DFT results

Calculations on CaZnAl3 (space group I4mm) with r2SCAN meta-GGA yield a shear modulus μ of 53 GPa and a tensile modulus of 125 GPa.
Calculations on Ba3SbBO3 (space group P63/mmc) with r2SCAN meta-GGA yield a density of 4.96 g/cm³, a formation energy with respect to competing phases of -49 meV/atom and an energy of cohesion of 5.46 eV atom⁻¹.
Calculations on orthorhombic Sc3Ge7 (space group Cmmm) with r2SCAN meta-GGA yield a formation energy per atom of -0.46 eV atom⁻¹.
Calculations on the tetragonal Co2ScSi2 (103) surface (space group I4/mmm) (NSP calculation) with r2SCAN meta-GGA yield a work function φ of 4.46 eV.
With PBE0, we obtain for CsCl-type quicklime a magnetization M of 0.00 μB/atom.
With r2SCAN+rVV10, we obtain for LiBi (space group P4/mmm) a density of 7.63 g/cm³, a formation energy with respect to competing phases of 11 meV/atom, an energy of cohesion of 2.49 eV atom⁻¹ and a density of states at the Fermi energy of 0.31 per eV per atom. In the lab, it shows a density of 7.43 g/cm³ (tetragonal, X-ray).
Calculations on BaPo (space group Fm-3m) with r2SCAN meta-GGA yield a largest eigenvalue of κ_lat (r2SCAN, phonon BTE, T = 300 K) of 5.60 W/mK and a fraction of bulk lattice thermal conductivity retained at a grain size of 50 nm at 300 K (r2SCAN) of 56.3 %.
Calculations on tetragonal HgMgSi2As4 (space group I-4) with r2SCAN, at 300 K with vibrations yield a mean atomic volume at T = 300 K (r²SCAN, lattice vibrations included) of 23.85 Å^3/atom.